DFT results

| Crystal | Space group | Case | Functional | Remark | Result |
|---|---|---|---|---|---|
| FeB (iron monoboride) | P-6m2 | uniaxially strained by +0.75% along [1-100] | WC | - | density of states within about 0.2 eV of the Fermi level 0.448 states/eV per atom; mean Fermi velocity 3.597 10⁵ m/s |
| Fe-Co-Sn compound Fe4CoSn2 | R-3m | 12 GPa | DFT (r2SCAN) | - | density of states within about 0.2 eV of the Fermi level 0.467 states/eV per atom; spin polarisation near the Fermi level -30.84 %; largest spin moment on one atom 2.757 μB |
| Ru-Ni-Cu-Al compound RuNiCu5Al | Pmm2 | 8 GPa | DFT-LDA | - | density of states within about 0.2 eV of the Fermi level 0.735 states/eV per atom |
| Cu-Ni-Cd compound Cu3Ni3Cd2 | Pmmm | using the Pt3Ni3Cd2 cell parameters | DFT (r2SCAN) | - | density of states within about 0.2 eV of the Fermi level 0.625 states/eV per atom; shear modulus (Hill average) 36.15 GPa; Young's modulus (Hill average) 93.85 GPa; Poisson's ratio (Hill average) 0.298; longitudinal speed of sound in a polycrystal 3.854 km/s; transverse speed of sound in a polycrystal 2.067 km/s |
| TlRhSe2 (thallium rhodium selenide) | R-3m | - | TASK | - | density of states within about 0.2 eV of the Fermi level 0.213 states/eV per atom; mean Fermi velocity 3.168 10⁵ m/s |
| Mg-Co-Sn compound Mg2Co2Sn | P4/mbm | - | hybrid DFT (HSE06) | doubtful: it relaxed to a cell whose proportions differ from the given one's by over 8% | density of states within about 0.2 eV of the Fermi level 0.314 states/eV per atom; spin polarisation near the Fermi level -25.84 %; largest spin moment on one atom 2.031 μB |
| beta-zirconium | Im-3m | - | LAK | - | density of states within about 0.2 eV of the Fermi level 1.786 states/eV per atom; mean Fermi velocity 4.107 10⁵ m/s |
| Zr2AlC MAX phase | P6_3/mmc | - | DFT (r2SCAN) | - | density of states within about 0.2 eV of the Fermi level 0.304 states/eV per atom; shear modulus (Hill average) 98.77 GPa; Young's modulus (Hill average) 236.7 GPa; elastic constant C11 275.4 GPa; elastic constant C12 63.99 GPa; elastic constant C13 65.04 GPa |
| Mo-Pd compound Mo3Pd5 | Pmm2 | - | DFT (PBEsol) | - | density of states within about 0.2 eV of the Fermi level 0.833 states/eV per atom |
| Ti-Ru-Ni-Al compound TiRuNi3Al3 | Amm2 | uniaxially strained by +0.8% along [100] | MS0 | - | density of states within about 0.2 eV of the Fermi level 0.602 states/eV per atom |
| CeCo3B2 (cerium cobalt boride) | P6/mmm | (0001) in-plane biaxial strain of +3% | DFT (PBEsol) | - | density of states within about 0.2 eV of the Fermi level 0.728 states/eV per atom; energy relative to the unstrained cell 17.69 meV/atom; mean in-plane stress, positive in tension 7.742 GPa |
| LaCo2As2 (lanthanum cobalt arsenide) | I4/mmm | - | DFT (PBEsol) | - | density of states within about 0.2 eV of the Fermi level 0.546 states/eV per atom; spin polarisation near the Fermi level -2.42 %; largest spin moment on one atom 0.786 μB; orbital moment of the most magnetic element 0.056 μB |
| Pd2AuTe6 (palladium gold telluride) | P-31m | (0001) in-plane biaxial strain of -2.4% | r²SCAN-L | doubtful | density of states within about 0.2 eV of the Fermi level 0.532 states/eV per atom |
| MnPt7Si2 (manganese platinum silicide) | I4/mmm | uniaxially strained by -3% along [001] | SOGGA | - | density of states within about 0.2 eV of the Fermi level 0.431 states/eV per atom; spin polarisation near the Fermi level 9.89 %; largest spin moment on one atom 3.745 μB |
| Zr2Co3NiSi4 (zirconium cobalt nickel silicide) | C222 | - | DFT (r2SCAN) | - | density of states within about 0.2 eV of the Fermi level 0.429 states/eV per atom; spin polarisation near the Fermi level 3.02 %; largest spin moment on one atom 0.433 μB |
| Ca4Ni4Al | C2/m | - | mBEEF | doubtful | density of states within about 0.2 eV of the Fermi level 0.493 states/eV per atom |